{"formula": "Si5GeN8", "sg": "Pm", "xc": "HSE06", "computed band gap [eV]": 5.46}
{"formula": "SnSiO4", "sg": "P2_1", "case": "biaxially strained by +3% in the (001) plane, cell otherwise fixed", "xc": "HSE06@PBE", "computed band gap [eV]": 4.93}
{"formula": "strontium hafnium tin oxide Sr3Hf2SnO9", "sg": "P4/mmm", "xc": "HSE06@PBE", "computed band gap [eV]": 4.31}
{"formula": "Al2SeS", "sg": "P-6m2", "case": "same cell size and shape as Ga2SeS", "xc": "LDA", "computed band gap [eV]": 0.99}